With r2SCAN, we obtain for ZnAl3SiN5 [P2221] an energy of formation of -1.34 eV per atom. Calculations on LiY2Mg2AlB12 [Pmm2] (spin-orbit: if heavy) with r2SCAN yield a phonon-limited resistivity at 300 K along the best direction in r2SCAN, with any correction for spin-orbit coupling of 5.87 μΩ cm, a ratio of the highest to the lowest resistivity by direction in r2SCAN, with any correction for spin-orbit coupling of 5.28, a phonon-limited resistivity at 77 K by Ziman's formula in r2SCAN, with any correction for spin-orbit coupling of 0.46 μΩ cm, a rise of the phonon-limited resistivity with temperature at 300 K of 0.581 % per K, a Drude lifetime of the electrons at 300 K in r2SCAN, with any correction for spin-orbit coupling of 22.8 fs and a plasma energy in r2SCAN, with any correction for spin-orbit coupling of 4.22 eV. With r2SCAN, we obtain for RbMoO3 [Pm-3m] a density of 6.11 g/cm³, an energy above competing phases of 101 meV/atom, a cohesive energy of 5.10 eV/atom and a states at Fermi level of 0.22 per eV per atom. Calculations on Ti3TaRe4 [Im-3m] with Meep, on r2SCAN yield a wire-grid extinction ratio at 365 nm of 56.1 dB and a wire-grid transmittance at 365 nm of 57 %. With r2SCAN+rVV10, we obtain for ZnSi2As2Se2 [P-42m] a density of 4.60 g/cm³ and a cohesive energy of 3.61 eV/atom. With HSE06, we obtain for inverse perovskite Sr3GeO [Pnma] a calculated least direct gap of 0.73 eV. Calculations on CaZrTa2O2N4 [P1] with r2SCAN yield a shear modulus of 86 GPa and a Young's modulus of 225 GPa. With r2SCAN, we obtain for Sc3Hf2TaB12 [P6/mmm] a volume of 9.8 Å³ per atom. Calculations on NaSrLaZn3O6 [P1] with HSE06 yield a calculated least direct gap of 4.01 eV. Calculations on Li6C3Br2 [I4/mmm] with HSE06 yield a calculated band gap of 2.38 eV. Calculations on LiCo3Ni4Si14 [R3] with r2SCAN yield a net moment of 0.00 μB per atom. Calculations on Y3InCN [P63mc] (spin-orbit: if heavy) with anisotropic Eliashberg theory in r2SCAN yield a superconducting temperature by anisotropic Eliashberg theory in r2SCAN, with any correction for spin-orbit coupling of 0.8 K.